HI adsorbate on Ru(0001) predosed with 2.9 tmm per square nanometre, 1.02 nm² cell, tmm: trimethylenemethane
functional: r²SCAN+rVV10//rev-vdW-DF2
remark: the same calculation in rev-vdW-DF2 missed its lab check on clean surfaces; an adsorbed state may be short-lived; it binds differently on the clean surface
change in adsorption energy from the clean surface (positive if weaker): 0.66 eV

Ge–Ge bond scission by OH⁻ in water for the germanium model cluster Ge(GeH3)(OH)2–GeH3, 1 further explicit water, etchant at 1 mol/L, associative path
functional: ωB97M-V/SMD//B3LYP-D4
remark: this method missed its lab check; with so few waters the separated reactants lie too high, so the etchant seems too reactive
Gibbs energy of the reactant complex relative to the separated reactants (25 °C): -7.7 kJ/mol
Gibbs energy of the first transition state relative to the separated reactants (Ge-O forms and H transfer, 25 °C): 17.2 kJ/mol
Gibbs energy of the first intermediate relative to the separated reactants (adduct, 25 °C): 6.7 kJ/mol
Gibbs energy of the second transition state relative to the separated reactants (Ge-Ge breaks, 25 °C): 25.4 kJ/mol
Gibbs energy of the second intermediate relative to the separated reactants (with the bond broken and a new group on the center, 25 °C): 18.3 kJ/mol
Gibbs energy of the third transition state relative to the separated reactants (H transfer, 25 °C): 49.5 kJ/mol

amorphous In-Zn mixed oxide with a molar In-to-Zn ratio of 1:2, O atom (bonded to 1 In and 3 Zn; 3.14 Å from the defect) at interstitial H (charge -1; as H on metal; nearest metals Zn at 1.6 Å, Zn at 1.7 Å, Zn at 3.2 Å, Zn at 3.2 Å and Zn at 3.2 Å)
functional: HSE06 on r²SCAN geometries
remark: such values missed their lab check; a learned potential made the glass; usually not the lowest form at this charge
quadrupole coupling C_Q of ¹⁷O: -1.84 MHz

O vacancy close to the GaN(0001)/HfO2 interface, 3.9 Å into the amorphous HfO2 from interface 2, the N face, (000-1), of GaN against HfO2, at a site bonded to 4 Hf
functional: HSE
remark: one site in one model; one charge is only metastable; the defect moves or rebonds away from this site; a lower structure may be missing; this method missed its lab check
transition level above valence band of GaN (+2/+1): 4.32 eV
transition level below conduction band of GaN (+2/+1): -1.11 eV
transition level above valence band of amorphous HfO2 (+2/+1): 5.20 eV
transition level below conduction band of amorphous HfO2 (+2/+1): 0.35 eV
transition level above valence band of GaN (+2/0): 3.50 eV
transition level below conduction band of GaN (+2/0): -0.28 eV

CH3/Ni2Al3(10-11) adlayer system with Al termination, 1.21 nm² cell
functional: RPBE//rev-vdW-DF2
remark: not checked against measurements
mean adsorption energy per adsorbate (negative if bound) (0.8 per nm²): -2.27 eV
mean adsorption energy per adsorbate (negative if bound) (4.1 per nm²): -2.16 eV
mean adsorption energy per adsorbate (negative if bound) (5.8 per nm²): -2.01 eV
mean adsorption energy per adsorbate (negative if bound) (8.3 per nm²): -1.81 eV
mean adsorption energy per adsorbate (negative if bound) (9.1 per nm²): -1.60 eV
mean adsorption energy per adsorbate (negative if bound) (9.9 per nm²): -1.44 eV

rhombohedral LaAlO3 (R-3c), W_La
functional: DD-RSH-CAM
emission width at 300 K (hole capture at charge 0): 0.87 eV

loss of one F atom from adsorbed RhF6 to the Rh(111) surface, leaving RhF5* and F*, at a CO precoverage of 7.9 per nm², 1.01 nm² cell
functional: harmonic transition-state theory on optB88-vdW//rev-vdW-DF2
remark: the same calculation in rev-vdW-DF2 missed its lab check on clean surfaces' barriers; may be too fast, as any rise to the separated fragments isn't counted
log10 of the forward rate constant in s⁻¹ (200 °C): 5.6
log10 of the forward rate constant in s⁻¹ (300 °C): 6.9
log10 of the forward rate constant in s⁻¹ (400 °C): 7.9

amorphous In-Zn oxide (In:Zn = 2:1), O atom (bonded to 3 In; 1.83 Å from the defect) at an O vacancy holding two H (charge +2; as one H on metal and a hydroxyl; the missing O was bonded to 4 In; nearest metals In at 1.9 Å, In at 2.0 Å, In at 2.4 Å, In at 2.6 Å and In at 3.3 Å)
functional: r²SCAN
remark: such values missed their lab check; a learned potential made the glass; includes a lasting rearrangement of the glass
quadrupole coupling C_Q of ¹⁷O: 3.83 MHz
field-gradient asymmetry η: 0.66

α-cristobalite SiO2(101) with 4.9 single Si-OH groups per nm², reaction O-Mn(C5H5)* + NH3 → O-Mn(NH2)* + CpH (co-reactant's ligand exchange; following O-H* + MnCp2 → O-Mn(C5H5)* + CpH; the grafted Mn is bonded to one O and one OH of the surface), 1.63 nm² cell
functional: r²SCAN+rVV10
remark: the reference surface isn't in its lowest form
length of the new Mn-N bond in the product: 1.97 Å

HfZrO4 (Pc), Ta_Hf–H_i center, an ordered alloy, in its lowest form at each charge
functional: DD-r²SCAN
remark: the supercell may bias an open shell's anisotropy; not checked against measurements
slope of the formation energy with tensile biaxial strain in the (001) plane (charge -1, Fermi level at the valence band top): 56 meV/%
slope of the formation energy with tensile strain under uniaxial stress along [100] (charge -1, Fermi level at the valence band top): 52 meV/%

reaction Al(CH$_{3}$CH(CH$_{2}$)CH$_{3}$)2(EtCp)* → Al(CH$_{3}$CH(CH$_{2}$)CH$_{3}$)(EtCp)* + CH$_{3}$CH(CH$_{2}$)CH$_{3}$* on Al/Ru-terminated RuAl(110)
functional: harmonic transition-state theory on RPBE//rev-vdW-DF2
remark: an adsorbate's ring lies on the surface, and has nearly left its metal
log10 of the forward rate constant in s⁻¹ (200 °C): 11.6
log10 of the forward rate constant in s⁻¹ (300 °C): 12.0
log10 of the forward rate constant in s⁻¹ (400 °C): 12.2
log10 of the backward rate constant in s⁻¹ (300 °C, per site at unit coverages): 6.9

amorphous In-Ga mixed oxide with a molar In-to-Ga ratio of 1:2, O atom (bonded to 1 In and 2 Ga; 2.63 Å from the defect) at an O vacancy holding one H (charge +1; as H on metal; the missing O was bonded to 3 Ga; nearest metals Ga at 1.7 Å, Ga at 1.9 Å, Ga at 2.2 Å, In at 3.2 Å and Ga at 3.7 Å)
functional: HSE06 on r²SCAN geometries
remark: such values missed their lab check; a learned potential made the glass; includes a lasting rearrangement of the glass
quadrupole coupling C_Q of ¹⁷O: 5.63 MHz

reactant complex of the gas-phase protolysis Al(CH3CH(CH3)O)(CH3)2 + CH3SH → Al(CH3S)(CH3)2 + CH3CH(CH3)OH, singlet
functional: ωB97X-D3(BJ)
entropy at 298 K and 1 bar relative to the separated reactants: -179.6 J/(mol K)
total Hirshfeld charge on the first reactant's atoms: -0.28 e

reaction of WO2Cl2 with CH3CH2OH to form WO2(CH3CH2O)Cl and HCl in the gas phase
functional: PW6B95-D3(BJ)//ωB97X-D3(BJ)
remark: the same calculation in ωB97M-V missed its lab check on transition metals' reaction enthalpies
reaction enthalpy at 298 K: -3.6 kJ/mol

the reaction Ti(CH2)(CH3)Cp2* → Ti(CH3)Cp2* + CH2* on Si-terminated TiSi(210) (axes b < c < a)
functional: r²SCAN+rVV10//rev-vdW-DF2
remark: this method puts whole depositions too far uphill
reaction energy (each species adsorbed separately): -0.09 eV

La2Si2O7 in non-crystalline form, reaction Si-O + H2 → Si-H + H-O of one molecule with one Si-O bond, at one 1.63 Å bond picked as typical, with the attacked Si bonded to 4 O, and the leaving O to 1 Si and 2 La at angles of 103° and 134° to the bond
functional: r²SCAN+rVV10
remark: barely checked against measurements; a learned potential made the glass; other bonds change too; probably about 0.2 eV too low, to judge by coupled cluster on molecules; the search is unsure in glasses with a metal; the highest of 2 saddles; includes the molecule's move from another atom, where it may react more easily
activation barrier (from the molecule's lowest state beside the bond): 2.17 eV

reaction Mn(CF3)(CO)5(g) + e⁻ → Mn(CO)5⁻(g) + CF3(g)
functional: r²SCAN-D4//ωB97X-D3(BJ)
remark: not checked against measurements; the double hybrid and the other functionals disagree
thermochemical threshold energy at 0 K: -0.54 eV

amorphous In-Ga oxide (In:Ga = 3:1), O atom (neighbours In at 2.08 Å (which has 5 O), In at 2.12 Å (5 O), In at 2.12 Å (5 O); 2.68 Å from the defect) at an O vacancy (charge +2; the missing O was bonded to 3 In; nearest metals In at 2.4 Å, In at 2.6 Å, In at 2.8 Å, In at 2.8 Å and Ga at 2.9 Å)
functional: r²SCAN with a full core hole
remark: such values missed their lab check; a learned potential made the glass
shift of the onset of the O K-edge absorption (relative to the same atom without the defect): -0.38 eV
shift of the centroid of the O K-edge absorption (relative to the same atom without the defect): -0.19 eV

bare θ-TaN(0001), ending in Ta, F atom (in F4Mo; bonded to Mo; one of 2 alike) of reacted MoF6 (split into F4Mo (on Ta) and 2 × F (on Ta)), coverage 1.12 per nm²
functional: RPBE ΔSCF on r²SCAN+rVV10 geometries
remark: not checked against measurements; the surface is metastable, as it has a lower form; other products may be lower
core-level F 1s binding-energy shift (relative to F bonded to Mo in gaseous MoF6, after adding the adsorbate-free surface's work function): -3.97 eV

near-interface O vacancy in HfO2/Ge(001), 0.4 Å into the amorphous HfO2 from interface 1, the upper (001) face of Ge against HfO2, at a site bonded to 2 Ge + 1 Hf
functional: HSE
remark: one site in one model; one charge is only metastable; a nearby site is lower; a lower state of another sort isn't counted; includes a wider rearrangement of the stack; the carrier is trapped on other atoms nearby; a lower structure may be missing; a broken-symmetry spin state; this method missed its lab check
transition level above valence band of Ge (+2/+1): -0.10 eV
transition level below conduction band of Ge (+2/+1): 0.77 eV
transition level above valence band of amorphous HfO2 (+2/+1): 1.79 eV
transition level below conduction band of amorphous HfO2 (+2/+1): 3.76 eV

the gas-phase abstraction IrH(PF3)4 + CH3 → Ir(PF3)4 + CH4
functional: PBE0-D3(BJ)//ωB97X-D3(BJ)
remark: the same calculation in ωB97M-V missed its lab check on activation energies; strong spin-orbit coupling is left out
activation enthalpy at 298 K (from separated reactants, doublet path): -10.3 kJ/mol

interstitial B in the subsurface of Si-terminated PtSi(011), axes b < a < c, 1.3 B atoms/nm², most stable site 2.37 to 4.73 Å deep
functional: RPBE on rescaled rev-vdW-DF2 geometries
remark: the same calculation in rev-vdW-DF2 missed its lab check on pure metals; a host atom moved far off its site; reference state: metastable, as a structure with a displaced host atom lies lower
energy relative to B on the surface: 0.82 eV

monoclinic HfO2(010) between W(110) electrodes, added O atom (bonded to 5 W at 1.93 to 2.31 Å; 2.5 Å into the electrode from the electrode's outer plane) at interstitial O (2.5 Å into the electrode from the electrode's outer plane) in a stack
functional: PBEsol ΔSCF on r²SCAN geometries
remark: atoms' shifts narrowly missed their lab check; one small model of the interface; the shift's zero is unsure by a few tenths of an eV; includes this model's interface dipole
core-level O 1s binding-energy shift (relative to the mean line 3 to 5.5 Å from the metal in the monoclinic HfO2(010) without the defect): 1.45 eV
initial-state part of the O 1s shift (relative to the mean line 3 to 5.5 Å from the metal in the monoclinic HfO2(010) without the defect): 2.15 eV
final-state (screening) part of the O 1s shift (relative to the mean line 3 to 5.5 Å from the metal in the monoclinic HfO2(010) without the defect): -0.70 eV

gaseous WCl5(NHMe2), name: pentachloro(dimethylamine)tungsten
functional: G0W0@ωB97X-D3(BJ)//ωB97X-D3(BJ)
remark: not checked against measurements
binding energy of occupied level 1 (counted from the highest, with levels of like energy grouped): 8.3 eV
binding energy of occupied level 2 (counted from the highest, with levels of like energy grouped): 10.6 eV
binding energy of occupied level 3 (counted from the highest, with levels of like energy grouped): 11.0 eV
binding energy of occupied level 4 (counted from the highest, with levels of like energy grouped): 11.3 eV
binding energy of occupied level 5 (counted from the highest, with levels of like energy grouped): 11.4 eV
binding energy of occupied level 6 (counted from the highest, with levels of like energy grouped): 11.5 eV

4H-SiC, Mg_Si–P_C center, 4H polytype, charge +1, spin 1, on the quasi-cubic site of C and the quasi-cubic site of Si, about Cs symmetry, nucleus: Si with 4 C at 1.86 to 1.92 Å, 1.89 Å from the atom with the most spin, mean of 2 alike
functional: PBEsol on HSE06 geometries
remark: the isotropic part lacks core polarization
isotropic ²⁹Si hyperfine coupling a: 7.91 MHz
axial ²⁹Si hyperfine coupling b (A∥ = a + 2b): -0.51 MHz

fluorinated monoclinic HfO2(-111), with 18.3 F per nm², surface O atom (bonded to 3 Hf; 3.2 Å below the adsorbate-free surface's top heavy atom; one of 2 alike) beside intact adsorbed Hf(NEtMe)4, coverage 0.76 per nm²
functional: r²SCAN ΔSCF on r²SCAN+rVV10 geometries
remark: its lab check passed, but had no case like this; the surface is metastable, as it has a lower form; a bond of the surface opens
core-level O 1s binding energy (from the vacuum level of the adsorbate-free surface, calibrated to one measured line): 537.65 eV
core-level O 1s binding-energy shift (relative to the substrate's own line): -0.19 eV
initial-state part of the O 1s shift (relative to the substrate's own line): -0.18 eV
final-state (screening) part of the O 1s shift (relative to the substrate's own line): -0.01 eV

an extra Ar atom in amorphous MoN, mean over cells, no tunneling
functional: r²SCAN + harmonic transition-state theory
remark: not checked against measurements; the glass itself settled at a site, which makes this unsure; a saddle's energy may be too low, if the glass itself settled; a most stable site has a host atom moved to another place, and a lower one may have been missed; leaves out a cell with no converged saddle; for H in metallic glasses such barriers are mostly above the measured ones; a learned potential made the glass; may be off by several orders of magnitude
log10 of the diffusivity in m²/s (25 °C): -93.6
log10 of the diffusivity in m²/s (100 °C): -76.4
log10 of the diffusivity in m²/s (400 °C): -45.9

a single Ag adatom on Ir(111) under 1.5% of biaxial tension
functional: GGA-PBEsol
remark: the same calculation in r2SCAN+rVV10 missed its lab check on metal adatoms
adsorption energy from the free atom (negative if bound): -2.906 eV

the reaction Mo(CH2CHCH2)Cp(CO)2(g) + 16/3 O3(g) → Mo(s) + 8 CO2(g) + 2 CO(g) + 5 H2(g)
functional: CCSD(T) with measured sublimation enthalpies
reaction enthalpy at 298 K: -41.57 eV

Pd substituted for one Ti atom 2.2 Å below the TiN(100) surface
functional: rev-vdW-DF2
remark: run without spin, though it may be magnetic
height of Pd above the clean surface's top atoms: -1.58 Å
displacement of Pd from the lattice site: 0.62 Å
distance from Pd to the nearest N: 2.06 Å
distance from Pd to the nearest Ti: 2.59 Å
Bader charge of Pd: 0.17 e
largest displacement of a host atom: 0.48 Å

O interstitial near the Al2O3/GaN(0001) interface, 5.4 Å into the GaN from interface 2, the N face, (000-1), of GaN against Al2O3, bonded to 4 Ga at charge +2, bonded to 2 Ga + 1 N at charge 0, Fermi level at the VBM of GaN, against O2 molecules
functional: HSE
remark: one site in one model; not checked against measurements
formation energy (charge 0): 1.86 eV

wurtzite ZnO, Tc on the Zn site, charge state +3, S = 1, approximately C_3v symmetry
functional: r²SCAN on HSE06 geometries
net spin on all the O atoms: 0.45 electrons
net spin on all the Tc atoms: 1.48 electrons
net spin on all the Zn atoms: 0.07 electrons